DFT results

With DD-RSH-CAM, we obtain for Cu on In's site in wurtzite InN in P63mc (remark: a further charge may be stable; this method missed its lab check) a highest thermodynamically stable charge state of 2 e and a lowest stable net charge of 0.00 e.
Calculations on Ce on Ge's site in zinc-blende GeSi with DD-RSH-CAM (remark: a further charge may be stable; not checked against measurements) yield a highest thermodynamically stable charge state of 1 e and a lowest stable net charge of -1 e.
With HSE06, we obtain for Sn(Al) in α-Al2O3 in R-3c (remark: this method missed its lab check) a highest thermodynamically stable charge state of 1 e and a lowest stable net charge of -1 e.
With DD-RSH-CAM, we obtain for Nb(Hf) in zircon-type HfSiO4 (remark: this method missed its lab check) a highest thermodynamically stable charge state of 1 e and a lowest stable net charge of -1 e.
With HSE06, we obtain for Zn(i) in 4H-SiC (remark: a further charge may be stable; a lower state may be missing; this method missed its lab check) a highest thermodynamically stable charge state of 2 e and a lowest stable net charge of 0.00 e.
Calculations on Co(i) in wurtzite BeO with DD-RSH-CAM (remark: a lower state may be missing; a further charge may be stable; this method missed its lab check) yield a highest thermodynamically stable charge state of 3 e and a lowest stable net charge of -3 e.
Calculations on a vacancy of Sn in free-standing monolayer SnS (puckered) with HSE06 yield a q_max (stable charge states) of 2 e and a lower end of the range of stable charges of -2 e.
Calculations on In on Si's site in Si2ON2 in Cmc21 with HSE06 (remark: a lower state may be missing; a further charge may be stable; not checked against measurements) yield a highest thermodynamically stable charge state of 1 e and a lowest stable net charge of -3 e.
With r2SCAN with HSE06 band edges, we obtain for Al(i) in zinc-blende GaAs (remark: a charge may not be stable; a lower state may be missing) a highest thermodynamically stable charge state of 3 e.
With HSE06, we obtain for Fe(i) in zinc-blende InP (remark: a lower state may be missing; a further charge may be stable; this method missed its lab check) a highest thermodynamically stable charge state of 2 e and a lowest stable net charge of 0.00 e.
Calculations on Pd(Zr) in ZrO2 in P4_2/nmc with r2SCAN with HSE06 band edges (remark: a further charge may be stable) yield a highest thermodynamically stable charge state of 6 e and a lowest stable net charge of -4 e.
Calculations on H on O's site in α-TeO2 in P41212 with r2SCAN with HSE06 band edges (remark: this method missed its lab check) yield a highest thermodynamically stable charge state of 1 e and a lowest stable net charge of -1 e.
With HSE06, we obtain for Sn(La) in rhombohedral LaAlO3 (remark: this method missed its lab check) a highest thermodynamically stable charge state of 1 e and a lowest stable net charge of -1 e.
Calculations on Hf(Ge) in rhombohedral GeTe with DD-RSH-CAM (remark: a further charge may be stable; this method missed its lab check) yield a highest thermodynamically stable charge state of 2 e and a lowest stable net charge of 0.00 e.
Calculations on Mg(B) in hexagonal BN with HSE06 (remark: not checked against measurements) yield a highest thermodynamically stable charge state of 1 e and a lowest stable net charge of -1 e.
With r2SCAN with HSE06 band edges, we obtain for B(S) in zinc-blende CdS in F-43m (remark: a further charge may be stable) a highest thermodynamically stable charge state of 3 e and a lowest stable net charge of -1 e.
Calculations on Mg(Al) in zinc-blende AlAs in F-43m with HSE06 (remark: a lower state may be missing; a further charge may be stable; not checked against measurements) yield a highest thermodynamically stable charge state of 0.00 e and a lowest stable net charge of -1 e.
Calculations on Mn(W) in tungstenite (WS2) in P6_3/mmc with r2SCAN+rVV10 with HSE06 band edges (remark: a further charge may be stable; this method missed its lab check) yield a highest thermodynamically stable charge state of 1 e.
Calculations on S(Si) in Si-I with r2SCAN with HSE06 band edges (remark: a further charge may be stable) yield a highest thermodynamically stable charge state of 2 e and a lowest stable net charge of 0.00 e.
Calculations on interstitial N in Pb2ZrTiO6 in R3m with r2SCAN with HSE06 band edges (remark: a lower state may be missing; a further charge may be stable) yield a highest thermodynamically stable charge state of 3 e.
With HSE06, we obtain for Cr(Ga) in CuAu-ordered GaAlAs2 (ordered alloy) (remark: this method missed its lab check) a highest thermodynamically stable charge state of 1 e.
Calculations on Sb(La) in hexagonal La2O3 with r2SCAN with HSE06 band edges (remark: a further charge may be stable) yield a highest thermodynamically stable charge state of 2 e and a lowest stable net charge of 0.00 e.
With DD-RSH-CAM, we obtain for Cr(i) in ferroelectric orthorhombic HfO2 (remark: a lower state may be missing; a further charge may be stable; this method missed its lab check) a highest thermodynamically stable charge state of 4 e and a lowest stable net charge of 0.00 e.
Calculations on As on Mo's site in 2H-MoS2 in P63/mmc with HSE06 (remark: this method missed its lab check) yield a highest thermodynamically stable charge state of 0.00 e.